First-principles data

formula, space group, method, remark, maximum zone-center phonon frequency (no LO-TO splitting) [cm^-1]
ZrPtSi, Pnma, PET-OMAD-S (machine-learned potential), without LO-TO splitting, 372
HfZrTiN3, I4mm, PET-OMat-S (machine-learned potential), without LO-TO splitting, 597
AgCuIn, F-43m, revPBE, without LO-TO splitting, 169
ordered In0.5Ga0.5N, P-4m2, PET-OMAD-S (machine-learned potential), without LO-TO splitting, 607